DFT results

[PBEsol] 8-formula-unit anatase TiO2 supercell with 2 Sn substituted for Ti, single quasirandom supercell with C2/m symmetry at zero stress, a ≤ b along the ideal anatase axes (remark: the same calculation in PBEsol on the r2SCAN+rVV10 structure missed its lab check): ε∞,aa = 6.00, electronic dielectric constant ε∞ along b = 5.81, optical-frequency dielectric constant for E ∥ c = 5.62
[PBEsol] 8-formula-unit anatase TiO2 supercell with 1 Si substituted for Ti, P-42m, cell relaxed at zero pressure, axes as in ideal anatase with a ≤ b (remark: the same calculation in PBEsol on the r2SCAN+rVV10 structure missed its lab check): ε∞,aa = 6.40, electronic dielectric constant ε∞ along b = 6.40, optical-frequency dielectric constant for E ∥ c = 6.03
[LDA] perovskite modification of CdZrO3, R3c, cell relaxed at zero pressure, pseudocubic frame with a ≤ b ≤ c (remark: the same calculation in PBEsol on the r2SCAN+rVV10 structure missed its lab check): ε∞,aa = 5.19, electronic dielectric constant ε∞ along b = 5.19, optical-frequency dielectric constant for E ∥ c = 5.19
[PBEsol] anatase-phase TiO2 in which 4 In and 4 Sb replace Ti atoms in a cell of 8 formula units, lowest-energy config. found, stress = 0, SG I-4m2, ideal anatase axes, a ≤ b (remark: the same calculation in PBEsol on the r2SCAN+rVV10 structure missed its lab check): ε∞,aa = 4.35, electronic dielectric constant ε∞ along b = 4.35, optical-frequency dielectric constant for E ∥ c = 4.32
[r2SCAN+rVV10] rutile TiO2 with 2 Ti replaced by Al and 1 oxygen vacancy in a supercell of 8 formula units, lowest-energy config. found, (110) film, ε_biaxial = +2%, SG Cm, ideal rutile axes a ≤ b (remark: not checked against measurements; from finite fields, so perhaps 2-3% low): ε∞,aa = 5.05, electronic dielectric constant ε∞ along b = 5.05, optical-frequency dielectric constant for E ∥ c = 5.75
[PBEsol] Ruddlesden–Popper (RP) compound Sr3Ti2O7, (001) film clamped to the lattice of SrRuO3, space group I4/mmm, the ideal Ruddlesden-Popper cell's axes a ≤ b (remark: the same calculation in PBEsol on the r2SCAN+rVV10 structure missed its lab check): ε∞,aa = 5.52, electronic dielectric constant ε∞ along b = 5.52, optical-frequency dielectric constant for E ∥ c = 5.27
[PBEsol] Ruddlesden-Popper-type Sr2TiO4 in which Sr is partly replaced by La and Na (1 and 1, respectively, per 4 formula units), lowest arrangement found, stress-free, space group Cm, the ideal Ruddlesden-Popper cell's axes a ≤ b (remark: the same calculation in PBEsol on the r2SCAN+rVV10 structure missed its lab check): ε∞,aa = 5.12, electronic dielectric constant ε∞ along b = 5.12, optical-frequency dielectric constant for E ∥ c = 4.74
[PBEsol on r2SCAN+rVV10 geometries] anatase TiO2 supercell of 12 formula units with 2 Ti replaced by Al and 1 O vacancy, one quasirandom arrangement, vanishing stress tensor, sp. gr. P1, ideal anatase crystal axes labeled so that a ≤ b (remark: this method missed its lab check): ε∞,aa = 5.80, electronic dielectric constant ε∞ along b = 5.45, optical-frequency dielectric constant for E ∥ c = 5.49
[PBEsol on r2SCAN+rVV10 geometries] anatase TiO2 with 1 Hf for Ti in 8 formula units, (001) film at -2% biaxial strain, space group P-4, the ideal anatase cell's axes a ≤ b (remark: this method missed its lab check): ε∞,aa = 6.44, electronic dielectric constant ε∞ along b = 6.44, optical-frequency dielectric constant for E ∥ c = 5.78
[r2SCAN+rVV10] anatase-phase TiO2 in which 1 Ga and 1 P replace Ti atoms in a cell of 8 formula units, energetically preferred among sampled configurations, mechanically free, P1 structure, axes a ≤ b of the anatase parent cell (remark: not checked against measurements; from finite fields, so perhaps 2-3% low): ε∞,aa = 5.38, electronic dielectric constant ε∞ along b = 4.99, optical-frequency dielectric constant for E ∥ c = 4.41
[LDA] perovskite modification of SrTiO3, (111) film at +0.5% biaxial strain, space group Cc, pseudocubic axes a ≤ b ≤ c (remark: the same calculation in PBEsol on the r2SCAN+rVV10 structure missed its lab check): ε∞,aa = 6.36, electronic dielectric constant ε∞ along b = 6.33, optical-frequency dielectric constant for E ∥ c = 6.33
[PBEsol] rutile-type TiO2 with 1 Si substituted for Ti per 8 formula units, (110) thin film strained to match SnO2 in plane, space group P1, a ≤ b in the ideal rutile setting (remark: the same calculation in PBEsol on the r2SCAN+rVV10 structure missed its lab check; for one orientation of the dopants): ε∞,aa = 5.83, electronic dielectric constant ε∞ along b = 5.74, optical-frequency dielectric constant for E ∥ c = 6.26
[PBEsol] Y-substituted SrTiO3 perovskite (2 Y replacing Ti, 1 O vacancy, 8-f.u. cell), most favorable arrangement found, cell and ions relaxed, space group P1, referred to pseudo-cubic axes a ≤ b ≤ c (remark: the same calculation in PBEsol on the r2SCAN+rVV10 structure missed its lab check): ε∞,aa = 5.00, electronic dielectric constant ε∞ along b = 4.88, optical-frequency dielectric constant for E ∥ c = 4.75
[LDA] rutile TiO2 with 1 Ti replaced by Mg and 1 oxygen vacancy in a supercell of 8 formula units, coherent epitaxial (101) film on IrO2, most stable of the arrangements tested, P1 structure, in the ideal rutile frame (remark: the same calculation in PBEsol on the r2SCAN+rVV10 structure missed its lab check; for one orientation of the dopants): ε∞,aa = 6.28, electronic dielectric constant ε∞ along b = 6.08, optical-frequency dielectric constant for E ∥ c = 6.93
[PBEsol] perovskite CaZrO3, (001) film at +3% biaxial strain, space group Cc, pseudocubic axes a ≤ b (remark: the same calculation in PBEsol on the r2SCAN+rVV10 structure missed its lab check): ε∞,aa = 4.53, electronic dielectric constant ε∞ along b = 4.53, optical-frequency dielectric constant for E ∥ c = 4.51
[PBEsol] Ruddlesden-Popper Sr2TiO4 with 2 Al for Ti and 1 O vacancy in 4 formula units, lowest arrangement found, stress-free, space group Cmmm, the ideal Ruddlesden-Popper cell's axes a ≤ b (remark: the same calculation in PBEsol on the r2SCAN+rVV10 structure missed its lab check): ε∞,aa = 4.45, electronic dielectric constant ε∞ along b = 4.44, optical-frequency dielectric constant for E ∥ c = 4.30
[PBEsol] anatase TiO2 with 2 Al for Ti and 2 interstitial H in 8 formula units, lowest arrangement found, stress-free, space group P21, the ideal anatase cell's axes a ≤ b (remark: the same calculation in PBEsol on the r2SCAN+rVV10 structure missed its lab check): ε∞,aa = 5.98, electronic dielectric constant ε∞ along b = 5.98, optical-frequency dielectric constant for E ∥ c = 5.01
[LDA] Ruddlesden-Popper Sr2TiO4 with 1 La_Sr + 1 Al_Ti in a supercell of 4 formula units, lowest arrangement found, stress-free, space group Pmm2, the ideal Ruddlesden-Popper cell's axes a ≤ b (remark: the same calculation in PBEsol on the r2SCAN+rVV10 structure missed its lab check): ε∞,aa = 4.90, electronic dielectric constant ε∞ along b = 4.90, optical-frequency dielectric constant for E ∥ c = 4.72
[LDA] rutile TiO2 with 2 Ti replaced by Y and 1 oxygen vacancy in a supercell of 8 formula units, lowest arrangement found, (110) film clamped to the lattice of SnO2, space group Imm2, the ideal rutile cell's axes a ≤ b (remark: the same calculation in PBEsol on the r2SCAN+rVV10 structure missed its lab check; for one orientation of the dopants): ε∞,aa = 5.52, electronic dielectric constant ε∞ along b = 5.52, optical-frequency dielectric constant for E ∥ c = 6.07
[PBEsol] rutile-phase TiO2, (100) film strained 50% of the way to the lattice of RuO2, space group Pnn2, the ideal rutile cell's axes (remark: the same calculation in PBEsol on the r2SCAN+rVV10 structure missed its lab check): ε∞,aa = 7.42, electronic dielectric constant ε∞ along b = 7.33, optical-frequency dielectric constant for E ∥ c = 8.26
[PBEsol] perovskite cell of 8 SrTiO3 units with 4 of its strontium atoms replaced by barium, one quasi-random cell, (001) film at +2% biaxial strain, space group Ama2, pseudocubic axes a ≤ b (remark: the same calculation in PBEsol on the r2SCAN+rVV10 structure missed its lab check; for one orientation of the dopants): ε∞,aa = 5.61, electronic dielectric constant ε∞ along b = 5.61, optical-frequency dielectric constant for E ∥ c = 6.14
[PBEsol] perovskite SrTiO3, (001) film clamped to the lattice of SrNbO3, space group Ima2, pseudocubic axes a ≤ b (remark: the same calculation in PBEsol on the r2SCAN+rVV10 structure missed its lab check): ε∞,aa = 5.43, electronic dielectric constant ε∞ along b = 5.43, optical-frequency dielectric constant for E ∥ c = 5.90
[PBEsol on r2SCAN+rVV10 geometries] Ruddlesden–Popper (RP) compound Ba2ZrO4, epitaxial (001) film at +2% misfit strain, P42/ncm symmetry, axes referred to the undistorted Ruddlesden-Popper cell, a ≤ b (remark: this method missed its lab check): ε∞,aa = 4.47, electronic dielectric constant ε∞ along b = 4.47, optical-frequency dielectric constant for E ∥ c = 4.65
[PBEsol] perovskite modification of SrTiO3, (111) film clamped to the lattice of LaNiO3, space group C2/m, pseudocubic axes a ≤ b ≤ c (remark: the same calculation in PBEsol on the r2SCAN+rVV10 structure missed its lab check): ε∞,aa = 6.26, electronic dielectric constant ε∞ along b = 6.35, optical-frequency dielectric constant for E ∥ c = 6.35
[PBEsol] rutile TiO2 with 2 Ti replaced by La and 1 oxygen vacancy in a supercell of 8 formula units, coherent epitaxial (101) film on SnO2, most stable of the arrangements tested, P1 structure, in the ideal rutile frame (remark: the same calculation in PBEsol on the r2SCAN+rVV10 structure missed its lab check; the rutile cell is probably only metastable; the rutile cell is partly reconstructed; for one orientation of the dopants): ε∞,aa = 5.12, electronic dielectric constant ε∞ along b = 4.97, optical-frequency dielectric constant for E ∥ c = 5.43
[PBEsol on r2SCAN+rVV10 geometries] perovskite cell of 4 SrTiO3 units with 1 of its strontium atoms replaced by barium, (110) film at -2% biaxial strain, space group Pmm2, pseudocubic axes a ≤ b (remark: this method missed its lab check; for one orientation of the dopants; its symmetry isn't settled): ε∞,aa = 6.13, electronic dielectric constant ε∞ along b = 6.13, optical-frequency dielectric constant for E ∥ c = 6.36
[LDA] rutile-phase TiO2, (110) film strained 50% of the way to the lattice of IrO2, space group Cmm2, the ideal rutile cell's axes a ≤ b (remark: the same calculation in PBEsol on the r2SCAN+rVV10 structure missed its lab check): ε∞,aa = 7.61, electronic dielectric constant ε∞ along b = 7.61, optical-frequency dielectric constant for E ∥ c = 8.43
[PBEsol] perovskite modification of GdScO3, biaxially strained (001) film, ε = 0%, Pnma structure, pseudocubic axes apc ≤ bpc (remark: the same calculation in PBEsol on the r2SCAN+rVV10 structure missed its lab check; functionals give different space groups): ε∞,aa = 4.93, electronic dielectric constant ε∞ along b = 4.66, optical-frequency dielectric constant for E ∥ c = 4.93
[PBEsol] perovskite cell of 8 BaTiO3 units with 3 of its titanium atoms replaced by tin, one quasirandom supercell, relaxed to zero stress, Cm, pseudocubic axes chosen so that a ≤ b ≤ c (remark: the same calculation in PBEsol on the r2SCAN+rVV10 structure missed its lab check): ε∞,aa = 5.36, electronic dielectric constant ε∞ along b = 5.30, optical-frequency dielectric constant for E ∥ c = 5.30
[PBEsol] rutile-type TiO2 with 6 Sn substituted for Ti per 8 formula units, single quasirandom supercell with Cm symmetry at zero stress, a ≤ b along the ideal rutile axes (remark: the same calculation in PBEsol on the r2SCAN+rVV10 structure missed its lab check): ε∞,aa = 4.97, electronic dielectric constant ε∞ along b = 4.97, optical-frequency dielectric constant for E ∥ c = 5.60
[PBEsol] (Ga, Nb) co-doped BaTiO3 perovskite (1 Ga and 1 Nb on Ti sites per 8 f.u.), minimum-energy configuration among those sampled, fully optimized, Cm symmetry, a ≤ b ≤ c in pseudocubic notation (remark: the same calculation in PBEsol on the r2SCAN+rVV10 structure missed its lab check): ε∞,aa = 5.90, electronic dielectric constant ε∞ along b = 5.90, optical-frequency dielectric constant for E ∥ c = 5.76
[PBEsol] rutile TiO2 with 1 Ca for Ti and 1 O vacancy in 8 formula units, lowest arrangement found, stress-free, space group Cm, the ideal rutile cell's axes a ≤ b (remark: the same calculation in PBEsol on the r2SCAN+rVV10 structure missed its lab check): ε∞,aa = 5.39, electronic dielectric constant ε∞ along b = 5.39, optical-frequency dielectric constant for E ∥ c = 6.02